Simulation summary

Formula; Symmetry; System; Method; V/N [Å³ per atom]
Zr2MoGe2; P4/mbm; +1% biaxial strain in the (100) plane; MACE-MPA-0 (machine-learned potential); 18.0
Mg2 Pd3 Pt1; Cmmm; -; HSE12s; 15.4